First-principles data

crystal, symmetry, case, method, remark, result
the reaction SiClOCH3* → SiOCH3* + Cl* on Si-terminated NbSi2(10-12), -, -, r2SCAN+rVV10//rev-vdW-DF2, not checked against measurements, ΔEr (each adsorbed species calculated separately) -0.65 eV
titanium disilicide (TiSi2), Fddd, "He at a vacancy trap on the Ti sublattice, He next to 10 Si and 4 Ti", r²SCAN, not checked against measurements, binding energy of interstitial helium to the vacancy excluding ZPE (positive for attraction) 2.72 eV; vacancy trapping energy of interstitial helium with zero-point correction (positive when trapping is favorable) 2.73 eV
monoclinic hafnia, -, "H_i–H_i, net spin 0 μB at charge +2 and 1 μB at charge +1", DD-r2SCAN, one charge is never the lowest (negative U); the pair isn't bound at some charges; from an extrapolated curve; such values missed their lab check, "Franck–Condon shift dFC in charge state +1, from the geometry of charge state +2 0.83 eV; mean number of phonons emitted (Huang–Rhys factor) on relaxing in charge state +1 from the charge +2 geometry 21"
In-Ga-O in the amorphous phase (In:Ga at. ratio 3:1), -, "O atom (bonded to 4 In at 2.09 to 2.25 Å), defect-free, quenched sample 2", r2SCAN with semicore states, such values missed their lab check; a learned potential made the glass, electric quadrupole coupling constant C_Q of the O-17 nucleus -2.59 MHz
tungsten (W), Im-3m, substitutional Li on the W site at the maximum of the generalized stacking fault energy (GSFE) curve for 1/2[11-1] slip on the (112) plane, PBEsol on r2SCAN geometries, not checked against measurements, segregation energy at the site closest to the fault plane (negative = bound) -0.566 eV
gaseous ScOBr, -, name: bromooxoscandium, ωB97M-V//ωB97X-D3(BJ), -, proportion of Br 4p character in the vertically ionised molecular orbital 66 %; proportion of O 2p character in the vertically ionised molecular orbital 30 %; RMS radius of the orbital vacated by vertical ionization 2.1 Å
gaseous InMe(NHMe), -, name: methyl(methylamido)indium, r2SCAN-D4//ωB97X-D3(BJ), not checked against measurements, vertical IE 7.30 eV; adiabatic ionisation energy 6.23 eV; EA_v 0.97 eV; EA_ad 1.46 eV; negative-ion vertical detachment energy 1.64 eV
"hydroxylated β-Ga2O3(010), with 5.8 terminal OH and 5.8 bridging OH per nm²", -, "reaction O-H* + InEt3 → O-InEt2* + C2H6 (first ligand exchange), 1.37 nm² cell", rev-vdW-DF2//r2SCAN+rVV10, r2SCAN+rVV10 missed its lab check on barriers, "activation energy from the adsorbed state 0.53 eV; apparent barrier referenced to separated reactants -0.52 eV; reverse reaction barrier relative to the adsorbed product state 1.50 eV; energetic span δE, max(Ej − Ei) with state j after state i, desorption included 0.53 eV"